First-principles data

We ran r²SCAN+U on Li8Mn3Si4O15 (Cm) and found that its theoretical density is 2.99 g cm⁻³.

When PbTiO4 (P2/c) is calculated with r²SCAN+rVV10, the theoretical density is 7.52 g cm⁻³, the E_compound − E_competing phases is 3 meV per atom and the cohesive energy is 5.44 eV/atom.